First-principles data

crystal  case  theory  remark  result
aqueous conversion of [MoO2(C7H5O3)(OH)(H2O)] (distorted octahedral, singlet, ligand bound by 1 carboxyl O and 1 phenolic O, protonated at carboxyl O) to [MoO2(C7H5O3)(OH)] (trigonal bipyramidal, singlet, ligand bound by 1 carboxyl O and 1 phenolic O, protonated at carboxyl O)  balanced by liquid water; ligand, in any protonation state: salicylate  ωB97M-V/SMD//B3LYP-D4 with no outer waters  not checked against measurements  standard Gibbs energy change at 25 °C 3.6 kJ/mol
MoO2(CH3)Br adsorbed on Mo(111)  -  rev-vdW-DF2  this method missed its lab check  formation energy (against Mo(s), HBr(g), CH4(g), H2O(g) and H2(g)) -4.96 eV